With LAK ΔSCF on r2SCAN geometries, we obtain for an In atom (with a share of the trapped electrons; neighbours O at 2.10, 2.10, 2.20, 2.29 and 2.42 Å; nearest metal Ga at 3.16 Å; 2.12 Å from the defect) at an O vacancy (charge 0; the missing O was bonded to 1 In, 1 Ga and 1 Zn; nearest metals Ga at 1.8 Å, In at 2.1 Å, Zn at 2.4 Å, Ga at 2.8 Å and Ga at 3.2 Å) in non-crystalline InGaZnO4 (remark: not checked against measurements; a learned potential made the glass; it may ionize in a larger cell) an In 3d chemical shift in binding energy, referenced to the average of all In sites in the defect-free film of -0.58 eV.